Calculated properties

formula & space group & system & theory & computed minimum direct energy gap [eV] \\
\hline
IrCuK$_{2}$H$_{6}$(11-20) & P-3m1 & 8.4 Å thick film & DFT-r2SCAN & 1.414 \\
ordered ZnS$_{0.8}$Te$_{0.2}$(100) & I-4 & 17.4 Å thick film & PBEsol+D3 & 1.592 \\